Simulation summary

[r2SCAN+rVV10] potassium vanadium trioxide (KVO₃) (space group P4mm, no. 99), (111) surface plane (remark: may be polar): surface energy σ = 0.56 J m⁻²
[r²SCAN] Lu₂FeIr₅B₂ (space group P4/mbm, no. 127): compression modulus = 237 GPa
[r²SCAN] Mn₃Pd₅CuPb (space group P4/mmm, no. 123): density = 10.47 g/cm^3, energy above the convex hull of competing phases = 27 meV/atom, cohesive energy = 4.08 eV atom⁻¹, N(EF) = 0.26 per eV per atom
[r²SCAN] TiBeSi (space group Pnma), (210) surface: electron work function = 4.51 eV
[the study of adsorption in HSE06 (starting from r2SCAN's structures)] (112̄0)-oriented RbReF₆ surface (space group R3̄, no. 148): E_ads(H) from HSE06 = -0.54 eV
[PBEsol] Ti4GaGe3Sb3Te (space group P-4m2): heat of formation = -0.53 eV atom⁻¹
[r2SCAN+rVV10] CaSnSe2 (space group R-3m), neutral Se vacancy: change in total cell magnetization due to one vacancy = 0.00 μB
[r2SCAN+U] Mn₈AlSi₁₅O₄₀ (space group P1, no. 1): heat of formation = -2.79 eV atom⁻¹
[r²SCAN] Ag₇CuMnGa₇O₈S₈ (space group P1, no. 1): heat of formation = -1.00 eV atom⁻¹
[DD-r2SCANH with spin-orbit coupling] Zn₂Al₃Sb₃Te₂ (space group Imm2, no. 44): difference between the lowest direct and fundamental band gaps (E_dir − Eg) in DD-r2SCANH = 0.18 eV
[r²SCAN] Cu₄CdZnGe₂O₈ (space group P1, no. 1): compression modulus = 87 GPa
[r²SCAN] Pd3Au3Zn2Al4 (space group P1): magnetic moment per atom = 0.00 Bohr magnetons per atom
[r2SCAN+rVV10] Rb₉NaCu₂O₆ (space group C2/m, no. 12): magnetic moment per atom = 0.00 Bohr magnetons per atom
[r²SCAN] Lu5Pd4Zr10N20 (space group C2/m): heat of formation = -1.48 eV atom⁻¹
[r²SCAN] RbCa₂Mo₂ReO₁₂ (space group C2/c, no. 15): density = 3.25 g/cm^3, energy above the convex hull of competing phases = 71 meV/atom, cohesive energy = 5.66 eV atom⁻¹
[r2SCAN+rVV10] In2SiF6 (space group Fm-3m): density = 4.26 g/cm^3, energy above the convex hull of competing phases = 27 meV/atom, cohesive energy = 4.47 eV atom⁻¹
[r2SCAN+U] Mg10Mn3O16 (space group C2/m): largest atomic magnetic moment = 2.60 μB, saturation magnetization = 0.00 T, energy of the lowest non-ferromagnetic order relative to the ferromagnetic state = -2 meV per magnetic atom
[r²SCAN] Zr5Al3C (space group P63/mcm): heat of formation = -0.57 eV atom⁻¹
[r²SCAN] RbSiTe₂ (space group Fmm2, no. 42): compression modulus = 10 GPa
[r2SCAN+rVV10] barium tritelluride (BaTe₃) (space group P4̄2₁m, no. 113): volume per atom = 35.2 Å³/atom
[r2SCAN+rVV10] Ra2N (space group P63mc): heat of formation = -0.43 eV atom⁻¹
[r²SCAN] chromium diselenide (CrSe₂) (space group P3̄m1, no. 164): largest atomic magnetic moment = 2.67 μB, saturation magnetization = 0.43 T, Fermi-level spin polarization magnitude = 52 %, energy of the lowest non-ferromagnetic order relative to the ferromagnetic state = 9 meV per magnetic atom
[r2SCAN+U+rVV10] CrRuCl₆ (space group R3, no. 146): exfoliation energy = 13.6 meV Å⁻²
[r²SCAN] CoNi₃As₄ (space group Pmma, no. 51): volume per atom = 13.9 Å³/atom
[r²SCAN] Ba₂HfNb₄O₉ (space group P4/mmm, no. 123): modulus of rigidity = 116 GPa, elastic modulus (E) = 290 GPa
[r2SCAN+rVV10] BN (space group F-43m): heat of formation = -1.39 eV atom⁻¹ [measured: formation enthalpy -1.383 eV/atom (cubic (c-BN), 298 K, fluorine combustion calorimetry)]
[r²SCAN] MgCdTe₂ (space group I4̄2d, no. 122), hydrogen interstitial (Hᵢ): binding energy of a single interstitial H atom = -1.90 eV, partial atomic volume of a single added H atom = 1.4 Å³, difference in total cell magnetic moment (with minus without one interstitial H atom) = 1 μB
[r²SCAN] TiTaGeSi3 (space group C2): magnetic moment per atom = 0.00 Bohr magnetons per atom
[r2SCAN+rVV10] Cs₅BC₅ (space group C222₁, no. 20): density = 2.47 g/cm^3, energy above the convex hull of competing phases = 57 meV/atom, cohesive energy = 4.49 eV atom⁻¹, N(EF) = 0.41 per eV per atom
[r2SCAN+rVV10, against HSE06's band edges] chalcopyrite silver aluminum disulfide, substitutional beryllium on the aluminum site (Be_Al): acceptor charge transition level referenced to the VBM = 0.62 eV, ionisation energy of the defect's deepest level with respect to the closer band edge = 0.62 eV
[r2SCAN+rVV10] CaSnTe₂ (space group R3̄m, no. 166): magnetic moment per atom = 0.00 Bohr magnetons per atom
[r2SCAN+rVV10] Ba₂Sr₂GeTe₂ (space group I4̄, no. 82): volume per atom = 36.6 Å³/atom